Nb4AlB (#124) was studied in r2SCAN, where its Im ε_inter at ħω = 0.5 eV equals 50, its Im ε_inter at ħω = 0.75 eV equals 39, its Im ε_inter at ħω = 1 eV equals 36, its Im ε_inter at ħω = 1.25 eV equals 39, its Im ε_inter at ħω = 1.5 eV equals 35 and its Im ε_inter at ħω = 2 eV equals 31.

CaNi2Sn2 (#129) was studied in r2SCAN, where its atomic volume equals 19.7 Å³ per atom.

Within r2SCAN, Ti5TaNb2 (#8) is found to have an E_f of 0.09 eV per atom.

Ta2Nb3Mo3 (#71) was studied in r2SCAN, where its C44 equals 98.9 GPa, its C55 equals 71.5 GPa and its C66 equals 29.7 GPa.